Computed values

[ωB97M-V//ωB97X-D3(BJ)] the reactant complex of the gas-phase oxidative addition Rh(C2H4)Cp + CH4 → RhH(C2H4)(CH3)Cp, singlet (remark: not checked against measurements): enthalpy relative to the separated reactants at 298 K = -32.0 kJ/mol
[ωB97M-V/SMD//B3LYP-D4] first intermediate in the aqueous cleavage of the Si-Si bond of Si(GeH3)2(OH)-SiH3 (a cluster model of SiGe) by HF2⁻, 3 further explicit waters, etchant at 1 mol/L, associative path; at this point: adduct: WBI(Si–Si_leaving) = 0.95, partial charge on the central Si from IAO population analysis = 0.68 e, charge of the departing Si atom in the intrinsic atomic orbital basis = 0.36 e, Wiberg bond order of the new Si–F bond = 0.38